Computed values

Crystal & System & Theory & Remark & Result \\
\hline
amorphous La2Si2O7 & one Ne atom, at one cell's bottleneck, in a ring of 3 La, 1 Si and 4 O atoms, centred 1.3 Å from the nearest atom of the undisturbed glass, closest contact Ne to O 2.42 Å & r²SCAN on r²SCAN+rVV10 geometries & not checked against measurements; a learned potential made the glass; bonds of the glass change; a structure isn't fully relaxed & barrier to diffusion (highest point of the easiest path through the glass, relative to the lowest site) 1.57 eV \\
amorphous SiOₓ with x = 1.75 (modelled as Si40O70) & one He atom & r²SCAN+rVV10 & not checked against measurements; the glass is a bond-switching model; in some cells a structure isn't fully relaxed & barrier to diffusion (highest point of the easiest path through the glass, relative to the lowest site, median over 5 cells) 0.26 eV; barrier to diffusion with zero-point energy (highest point of the easiest path through the glass, relative to the lowest site, median over 5 cells) 0.29 eV \\